[r²SCAN+rVV10] Si(111), with one Br on each top Si atom, etch step (*Si)2SiBr2 + HBr(g) → (*Si)SiBr3 + *SiH (HBr breaking the Si-Si back bond; once the site has reacted with 1 HBr), 1.15 nm² cell (remark: includes the strain of a crowded layer; other bonds change too): zero-point contribution to the reaction energy, referenced to the separated reactants and taken to the product = 0.05 eV
[r²SCAN+rVV10] aluminum-doped wurtzite Zn0.67Mg0.33O (8.33% of the cation sites) with 4.17% compensating cation vacancies, zero stress, one Zn26Mg16Al4O48 special quasirandom structure (SQS), single-domain (remark: not checked against measurements): C11 = 199 GPa, C12 = 115 GPa, C13 = 102 GPa, C33 = 150 GPa, C44 = 42 GPa
[harmonic transition-state theory on rev-vdW-DF2] elementary step C2H2* → 2CH* on the Ir(111) surface (remark: this method missed its lab check on barriers): 200 °C forward rate constant, log10(k/s⁻¹) = 6.7, 300 °C forward rate constant, log10(k/s⁻¹) = 7.7, 400 °C forward rate constant, log10(k/s⁻¹) = 8.5, 300 °C reverse rate constant per site at unit coverages, log10(k/s⁻¹) = 1.8, log10 of the reaction probability per incident gas molecule at 300 °C = 0.0
[RPBE//rev-vdW-DF2] H atom transfer from adsorbed CH3CH to the Si-terminated NiSi2(111) surface, leaving CH3C*: energy barrier for the surface reaction from the adsorbed initial state = 1.57 eV
[LAK on r²SCAN geometries] amorphous In-Ga oxide (In:Ga = 1:5), O atom (bonded to 4 Ga at 1.87 to 2.09 Å), defect-free, quenched sample 2 (remark: such values missed their lab check; a learned potential made the glass): oxygen-17 quadrupolar coupling C_Q = 2.23 MHz
[transition-state theory on CCSD(T)//ωB97M-V] gas-phase reaction BH2(OMe) → BH3 + HCHO (remark: not checked against measurements): base-10 logarithm of the high-pressure limiting rate constant (in s⁻¹) at 200 °C = -12.7, base-10 logarithm of the high-pressure limiting rate constant (in s⁻¹) at 300 °C = -8.1, base-10 logarithm of the high-pressure limiting rate constant (in s⁻¹) at 400 °C = -4.8
[ωB97X-D3(BJ)] the gas-phase reaction Si(OCH3)3(CH2CH2CH3) + Si(OH)(OSiH3)3 → Si(OCH3)2(CH2CH2CH3)(OSi(OSiH3)3) + CH3OH, second reactant: a molecular model of a lone silanol; surface modeled: silica: newly formed Si–O bond distance in product 1 = 1.64 Å, Mayer bond order (MBO) of the newly formed Si–O bond in the first product = 1.12, partial charge on the reaction-site silicon of the first product (Hirshfeld) = 0.53 e, newly formed H–O bond distance in product 2 = 0.96 Å, Mayer bond order (MBO) of the newly formed H–O bond in the second product = 0.98
[ωB97M-V//ωB97X-D3(BJ)] gas-phase dissociative ionization e⁻ + SiH2(NMe2)2 → SiH2(NMe2) + NMe2⁺ + 2 e⁻ (remark: not checked against measurements; a ground state's spin is unsure; the ion is taken intact, though it has a lower isomer): thermodynamic threshold (T = 0 K) = 12.81 eV
[RPBE] ferrite (Fe), point defect Be_Fe (remark: this method missed its lab check): ΔEf at a hydrostatic volume change ΔV/V0 = -1.5% = -21 meV, ΔEf at a hydrostatic volume change ΔV/V0 = +1.5% = 14 meV, formation energy shift under -2% in-plane biaxial strain on (110) = -43 meV, formation energy shift under +2% in-plane biaxial strain on (110) = 16 meV, change in defect formation energy at -1% strain under uniaxial stress along [100] = -7 meV, change in defect formation energy at +1% strain under uniaxial stress along [100] = 1 meV
[LC-ωPBE-D3(BJ)/SMD//B3LYP-D4] Si(SiH3)(OH)2-SiH3 + HF2⁻ + NH4⁺ (aqueous Si–Si cleavage, Si cluster model), 3 additional explicit water molecules, 1 M preassociated etchant, associative pathway (remark: this method missed its lab check): ΔG of the reactant complex vs. separated reactants (25 °C) = 10.9 kJ mol⁻¹, Gibbs energy of activation Δ‡G for TS1 measured from the isolated reactants (formation of the Si-F bond, 25 °C) = 49.9 kJ mol⁻¹, Gibbs free energy of the intermediate (adduct) relative to the separated reactants at 25 °C = 35.7 kJ mol⁻¹, free-energy change at 25 °C on going from the separated reactants to the second transition state (in which Si–Si breaks and H is transferred) = 74.6 kJ mol⁻¹, G(product complex) − G(separated reactants) at 25 °C = -96.7 kJ mol⁻¹
[scalar-relativistic r²SCAN] isolated neutral Ru–Rh atom pair, lowest electronic state found, unrestricted calculation: twice the total spin projection (2S_z) at 0.3 Å = 1, twice the total spin projection (2S_z) at 0.35 Å = 3, twice the total spin projection (2S_z) at 0.4 Å = 1, twice the total spin projection (2S_z) at 0.45 Å = 3, twice the total spin projection (2S_z) at 0.5 Å = 5, twice the total spin projection (2S_z) at 0.6 Å = 5
[r2SCAN] amorphous InGaZnO4, Zn atom (neighbours O at 1.89, 2.01 and 2.10 Å; H at 1.66 Å; nearest metal Ga at 3.02 Å; 1.66 Å from the defect) at an O vacancy holding one H (charge -1; as H on metal; the missing O was bonded to 1 Ga and 2 Zn; nearest metals Ga at 1.8 Å, Zn at 2.1 Å, In at 2.5 Å, Zn at 3.0 Å and Zn at 3.4 Å) (remark: such values missed their lab check; a learned potential made the glass; metals trap two of the electrons, and in HSE06 such forms are almost never as stable as charge +1; includes a lasting rearrangement of the glass): zinc-67 quadrupolar coupling C_Q = -22.1 MHz, quadrupolar asymmetry parameter ηQ = 0.70